Computed values

Q: What does DFT (r2SCAN) give for Al$_3$PdMg$_3$Ge$_2$ in P$\bar{6}$2m?
A: The formation energy is -0.39 eV/atom.

Q: What does r2SCAN+D4 give for AgCaTeCl in R$\bar{3}$m (remark: doubtful: it includes the strain energy of another functional's geometry)?
A: The formation energy is -1.52 eV/atom.

Q: What does AM05 give for SrCaSb4 in P-1 (remark: doubtful: it includes the strain energy of another functional's geometry)?
A: The formation energy is -0.64 eV/atom.

Task: estimate the DFT (r2SCAN) result for MoZrSi$_2$ in P2$_1$/m.
Answer: formation energy -0.55 eV/atom

Q: What does DFT (LDA) give for MgCaSrAsSb in Cmc2$_1$ (remark: doubtful: it includes the strain energy of another functional's geometry)?
A: The formation energy is -1.11 eV/atom.

Q: What does DFT (r2SCAN) give for TaWCoRu5 in Immm?
A: The formation energy is -0.07 eV/atom.

Q: What does DFT (r2SCAN) give for Ga4AlSb5 in R3m?
A: The formation energy is -0.24 eV/atom.

Q: What does rMS-RPBEl give for Hg$_5$Mg$_2$Te$_7$ in R3m (remark: doubtful: it includes the strain energy of another functional's geometry)?
A: The formation energy is -0.42 eV/atom.

Q: What does DFT (PBEsol) give for VTa4TiC6 in P-3m1?
A: The formation energy is -0.70 eV/atom.

Task: estimate the DFT (PBEsol) result for Ta$_6$Ge$_2$P in P$\bar{6}$2m.
Answer: formation energy -0.49 eV/atom

Task: estimate the LAK result for GaB$_3$Sb$_3$As in Pmm2.
Answer: formation energy 0.21 eV/atom

Task: estimate the DFT (LDA) result for TiAl2Si in I4/mmm.
Answer: formation energy -0.45 eV/atom

Q: What does DFT (PBEsol) give for GaTa$_2$ZrC$_2$ in P6$_3$mc?
A: The formation energy is -0.73 eV/atom.

Q: What does r2SCAN+D3(BJ)-ATM give for Na2PdO2 in Cmc21?
A: The formation energy is -1.26 eV/atom.

Q: What does DFT (r2SCAN) give for HgK$_2$SiS$_4$ in I$\bar{4}$2m?
A: The formation energy is -0.91 eV/atom.

Q: What does r2SCAN+D3(BJ) give for TaGaBaO$_5$ in C2/c (remark: doubtful: it includes the strain energy of another functional's geometry)?
A: The formation energy is -2.93 eV/atom.